Simulation summary

Formula & Symmetry & System & Functional & Density of states within about 0.2 eV of the Fermi level [states/eV per atom] \\
\hline
TiCo2NiSi2 & Pmn21 & (100) surface, 7.2 Å film & HISS & 0.227 \\